| Crystal | Symmetry | Case | Theory | Result |
|---|---|---|---|---|
| TiPd7 | Fm-3m | +1.5% biaxial strain in the (001) plane | HSE | N(E) within ~0.2 eV of E$_F$ 0.591 states/eV per atom; strain energy 3.843 meV/atom; direction-averaged in-plane stress σ$_{ip}$ (positive for tension) 2.693 GPa |
| tetragonal Cu$_2$As | No. 129 | - | mBEEF | N(E) within ~0.2 eV of E$_F$ 0.326 states/eV per atom |
| rock-salt NbC | - | ε$_{biax}$ = +1% in the (110) plane | GGA-PBEsol | N(E) within ~0.2 eV of E$_F$ 0.365 states/eV per atom; mean Fermi speed 8.043 10⁵ m/s; Drude plasma energy ħω_p averaged over directions 7.467 eV; orientationally averaged ρλ figure of merit 7.210 10⁻¹⁶ Ω m²; strain energy 4.354 meV/atom; direction-averaged in-plane stress σ$_{ip}$ (positive for tension) 6.193 GPa |
| cubic MnFeNiGa | No. 216 | pressure: 10 GPa | GGA-PBEsol | N(E) within ~0.2 eV of E$_F$ 0.615 states/eV per atom; mean Fermi speed 1.609 10⁵ m/s; spin polarization near E$_F$ 79.41 %; highest spin moment of any atom 2.641 μ_B |